{"formula": "beta-Si3N4", "sg": "P63/m", "case": "interstitial Si, charge -1, spin 1/2, about Cs symmetry, nucleus: N with 4 Si at 1.80 to 2.08 Å, 2.08 Å from the atom with the most spin", "xc": "r²SCAN on HSE06 geometries", "quadrupole coupling eQVzz/h of ¹⁴N [MHz]": -1.03, "net spin on the atom (in its Voronoi cell) [electrons]": 0.027}
{"formula": "a Si dangling bond (backed by two N and one O) near the interface of Si4O5N2 on Si(001)", "case": "1.9 Å into the amorphous Si4O5N2 from interface 1, total charge 0, reaction: Si• + HF → Si-F + H", "xc": "r²SCAN + harmonic transition-state theory", "remark": "one path at one site in one model; the bonds that change differ from those named; the released atom ends up bonded, not free; may include a change elsewhere in the stack; only H's modes are counted; no tunnelling; not checked against measurements", "kinetic isotope effect on the forward rate, hydrogen over deuterium (at 125 °C)": 4.6, "kinetic isotope effect on the forward rate, hydrogen over deuterium (at 400 °C)": 2.6}
{"formula": "CH3NH2* → CH2NH2* + H* on Ni(111)", "xc": "harmonic transition-state theory on RPBE//rev-vdW-DF2", "log10 of the forward rate constant in s⁻¹ (200 °C)": 1.6, "log10 of the forward rate constant in s⁻¹ (300 °C)": 3.5, "log10 of the forward rate constant in s⁻¹ (400 °C)": 4.8, "log10 of the backward rate constant in s⁻¹ (300 °C, per site at unit coverages)": 6.4, "log10 of the reaction probability per collision from the gas (300 °C)": -9.7}
{"formula": "(110) facet of Mo3Si, Si-terminated, with adsorbed Si atoms", "case": "1.35 nm² surface supercell", "xc": "optB88-vdW//rev-vdW-DF2", "remark": "not checked against measurements", "mean formation energy per adsorbate (17.7 per nm², against SiH4(g) and H2(g)) [eV]": 0.00}
{"formula": "KPb2", "sg": "P63/mmc", "case": "r2SCAN structure", "xc": "r²SCAN + Boltzmann transport with a constant relaxation time", "remark": "this method missed its lab check on Hall coefficients for a constant mean free path", "ordinary weak-field Hall coefficient at 295 K (negative if electron-like) (field along a) [×10⁻¹⁰ m³/C]": -3.65, "ordinary weak-field Hall coefficient at 295 K (negative if electron-like) (field along c) [×10⁻¹⁰ m³/C]": 0.696, "ordinary weak-field Hall coefficient at 295 K (negative if electron-like) (averaged over directions) [×10⁻¹⁰ m³/C]": -2.20}
{"formula": "decomposition of the HI adsorbate to H and I adatoms on tungsten (110)", "xc": "harmonic transition-state theory on rev-vdW-DF2", "remark": "this method missed its lab check on barriers; the saddle is mainly another motion than the bond's breaking", "log10 of the forward rate constant in s⁻¹ (200 °C)": 12.6, "log10 of the forward rate constant in s⁻¹ (300 °C)": 12.6, "log10 of the forward rate constant in s⁻¹ (400 °C)": 12.6, "log10 of the backward rate constant in s⁻¹ (300 °C, per site at unit coverages)": -7.7, "log10 of the reaction probability per collision from the gas (300 °C)": 0.0}
{"formula": "Σ57 (227)[1-10] symmetric tilt grain boundary in CsCl-type NiAl", "xc": "r²SCAN", "radius of the largest interstitial hole, to the nearest nucleus [Å]": 2.04}
{"formula": "cerium-doped HfO2, monoclinic P21/c polymorph, 6.25% cation-site doping", "case": "in-plane lattice fixed to the polar phase's (111) plane at -1% biaxial strain, most stable orientation of this phase, one Hf30Ce2O64 special quasirandom structure", "xc": "HSE06 on r²SCAN+rVV10 geometries", "remark": "not checked against measurements; the monoclinic phase is strongly distorted", "highest filled level relative to the polar Pca21 film's (aligned at the anions) [eV]": -0.18, "lowest empty level relative to the polar Pca21 film's (aligned at the anions) [eV]": -0.05}
{"formula": "ZrCp(NMe2)3 adsorbed on hydroxylated anatase TiO2(001), with 4.7 terminal OH per nm²", "case": "adsorbed as the whole molecule, 0.78 per square nanometre", "xc": "RPBE-D3//r²SCAN+rVV10", "remark": "not checked against measurements; the real surface's reconstruction is left out; at best metastable, as a reacted form is lower in r2SCAN+rVV10", "adsorption energy (negative if bound) [eV]": -1.03}
{"formula": "the gas-phase reaction HfCpCl3 + C6H5OH → Hf(OC6H5)CpCl2 + HCl", "case": "second reactant: a molecular model of a phenolic hydroxyl; surface modeled: an oxidised carbon mask, or a resist", "xc": "PBE0-D3(BJ)//ωB97X-D3(BJ)", "remark": "not checked against measurements", "activation enthalpy at 298 K (from separated reactants, singlet path) [kJ/mol]": 18.2}
{"formula": "amorphous mixed oxide of indium, gallium and zinc in the atomic proportions 3:1:2", "case": "H atom (neighbours In at 1.74 Å (which has 4 O); nearest O at 2.53 and 2.82 Å) at interstitial H (charge -1; as H on metal; nearest metals In at 1.7 Å, Ga at 2.9 Å, In at 3.0 Å, In at 3.4 Å and In at 3.4 Å)", "xc": "r²SCAN", "remark": "such values missed their lab check, which had only other elements; a learned potential made the glass; usually not the lowest form at this charge", "quadrupole coupling C_Q of ²H [MHz]": 0.059, "field-gradient asymmetry η": 0.06}
{"formula": "amorphous In-Ga-Zn oxide (In:Ga:Zn = 2:3:1)", "case": "In atom (bonded to 6 O; 2.57 Å from the defect) at interstitial H (charge -1; as a hydroxyl; nearest metals Zn at 2.4 Å, In at 2.5 Å, In at 2.5 Å, In at 2.6 Å and In at 2.9 Å)", "xc": "r²SCAN", "remark": "not checked against measurements; a learned potential made the glass; metals trap two of the electrons, and in HSE06 such forms are almost never as stable as charge +1; includes a lasting rearrangement of the glass; without the cell's charged background, about 0.2 eV higher per unit of positive charge; with the core hole its sign may differ", "initial-state In 1s binding-energy shift (relative to its element's mean in the defect-free film) [eV]": 0.06, "initial-state In 1s binding-energy shift (relative to the same atom without the defect) [eV]": 0.17}
{"formula": "TaN", "sg": "P-6m2", "case": "freestanding (0001) thin film (t = 0.72 nm), thickness 5 atomic layers, two Ta-terminated surfaces, plus an ordered top-side O adlayer, areal density 6.7 at./nm², T = 300 K, I ∥ [11-20], resolved by atomic-sphere weights", "xc": "r²SCAN", "remark": "a slightly lower magnetic state may exist", "share of the ballistic conductance (on the adsorbed O) [%]": 2.9, "share of the ballistic conductance (layer 1 from the top, Ta) [%]": 34.5, "share of the ballistic conductance (layer 2 from the top, N) [%]": 1.2, "share of the ballistic conductance (layer 3 from the top, Ta) [%]": 6.9, "share of the ballistic conductance (layer 4 from the top, N) [%]": 2.2, "share of the ballistic conductance (layer 5 from the top, Ta) [%]": 52.3}
{"formula": "Si40O40N18C10H14 model of amorphous SiOCN with 11 at.% hydrogen", "case": "reaction Si-O + NH3 → Si-NH2 + H-O of one molecule with one Si-O bond, one representative site, d(Si–O) = 1.64 Å, ∠Si–O–Si = 114°, attacked Si bound to 4 O, leaving O to 2 Si", "xc": "r²SCAN+rVV10", "remark": "barely checked against measurements; the glass is a bond-switching model; probably about 0.2 eV too low, to judge by coupled cluster on molecules; the search may have missed a lower form", "transition-state energy (relative to the free gas and the empty glass) [eV]": 1.87, "activation barrier (from the molecule's lowest state beside the bond) [eV]": 2.24}
{"formula": "gas-phase reaction Sb(NEt2)3 → SbH(NEt2)2 + EtN=CHMe", "xc": "transition-state theory on ωB97M(2)//PBE0-D3(BJ)", "remark": "not checked against measurements", "log10 of the high-pressure rate constant in s⁻¹ (200 °C)": -15.2, "log10 of the high-pressure rate constant in s⁻¹ (300 °C)": -10.2, "log10 of the high-pressure rate constant in s⁻¹ (400 °C)": -6.6}
{"formula": "wurtzite GaN", "sg": "P63mc", "case": "Si at the Ga position paired with a missing N atom (SiGa–VN), net spin moment: 1 μB for charge +3, 0 μB for charge +2, metastable defect configuration for charge +2", "xc": "HSE", "remark": "one charge is never the lowest (negative U); the pair isn't bound at some charges; such values missed their lab check", "relaxation energy (charge +3, from the geometry of charge +2) [eV]": 0.89, "Huang Rhys factor (charge +3, from the geometry of charge +2)": 36, "effective phonon energy (charge +3, along the +3/+2 configuration coordinate) [meV]": 22, "relaxation energy (charge +2, from the geometry of charge +3) [eV]": 1.00, "Huang Rhys factor (charge +2, from the geometry of charge +3)": 36, "effective phonon energy (charge +2, along the +3/+2 configuration coordinate) [meV]": 25}
{"formula": "AlN", "sg": "P63mc", "case": "ordered alloy with Ga on 1 of 6 Al sites, wurtzite structure, neutral Al5GaN6 cell of symmetry P31m", "xc": "GGA-PBEsol", "mean lattice constant a (of the host's cell) [Å]": 3.124, "mean lattice constant c (of the host's cell) [Å]": 5.027}
{"formula": "adsorbed Cu cluster of size n = 3 on Ta(110)", "case": "most stable three-dimensional or standing geometry", "xc": "r²SCAN+rVV10", "shortest Cu-Cu distance within the cluster [Å]": 2.32, "shortest distance to a surface Ta atom [Å]": 2.55, "net Bader charge on the cluster [e]": -0.91, "net Hirshfeld spin moment on the cluster [μB]": 0.0, "adhesion energy against the free cluster frozen in this shape (positive if bound) [eV]": 6.74}
{"formula": "alpha-quartz SiO2", "sg": "P3221", "case": "C at the O position (CO), charge -2, C1 symmetry, local vibrational mode: the only one, in a phonon gap", "xc": "PBEsol at r²SCAN's lattice", "remark": "its lab check passed, but had no case like this", "harmonic wavenumber [cm-1]": 995}
{"formula": "polar orthorhombic (Pca21) Hf0.5Zr0.5O2 with Ca on 6.25% of the cation sites and Nb on 12.5% of the cation sites", "case": "stress-free, one quasi-random Hf13Zr13Nb4Ca2O64 cell", "xc": "GGA-PBEsol", "remark": "not checked against measurements", "mean optical permittivity": 5.48}
{"formula": "amorphous InGaZnO4", "case": "random atom, defect-free", "xc": "LAK ΔSCF on r²SCAN geometries", "remark": "not checked against measurements; a learned potential made the glass", "core-level In 3d binding-energy shift (relative to its element's mean in the defect-free film, mean over 16 sites) [eV]": -0.02, "core-level In 3d binding-energy shift (relative to its element's mean in the defect-free film, lowest of 16 sites) [eV]": -0.39, "core-level In 3d binding-energy shift (relative to its element's mean in the defect-free film, highest of 16 sites) [eV]": 0.61, "scatter (1σ) of the core-level In 3d binding-energy shift (over 16 sites) [eV]": 0.31, "core-level In 3d binding-energy shift (relative to its element's mean in the defect-free film, mean over the 10 sites where it's bonded to 5 O) [eV]": -0.06, "core-level In 3d binding-energy shift (relative to its element's mean in the defect-free film, mean over the 6 sites where it's bonded to 6 O) [eV]": 0.03}
{"formula": "decomposition of surface-bound CH4 to surface-bound CH3 and H on Rh(111) with 4.0 coadsorbed CHC per nm²", "case": "1.01 nm² surface supercell", "xc": "r²SCAN+rVV10//rev-vdW-DF2", "remark": "not checked against measurements; the surface itself rearranges; the layer rearranges into a lower form than its reference; the slab's lower magnetic state isn't used", "reaction energy (each species adsorbed separately) [eV]": 0.08}
{"formula": "surface decomposition of CH3F* to CH3* + F* on the Si termination of TaSi2(10-12)", "xc": "optB88-vdW//rev-vdW-DF2", "remark": "the same calculation in rev-vdW-DF2 missed its lab check", "activation barrier from the adsorbed reactant [eV]": 0.73, "energy of the transition state relative to the gas-phase reactant [eV]": 0.47}
{"formula": "a-Si:H with 10 at.% H (H12Si108 model)", "case": "one triplet O2 molecule", "xc": "transition-state theory on r²SCAN+rVV10", "remark": "not checked against measurements; a learned potential made the glass; the search can miss sites where the gas takes an electron or reacts; for the intact gas, which may also react with the glass; may be too low, as a cell with no path isn't counted; uncertain by an order of magnitude or more; a real film may be far more permeable; in some cells the gas reacts beyond the saddle, or another electronic state may be lower", "log10 of the permeability in mol/(m s Pa) (dilute gas, 25 °C, median from one cell)": -36.2, "log10 of the permeability in mol/(m s Pa) (dilute gas, 200 °C, median from one cell)": -28.5, "log10 of the permeability in mol/(m s Pa) (dilute gas, 400 °C, median from one cell)": -24.5}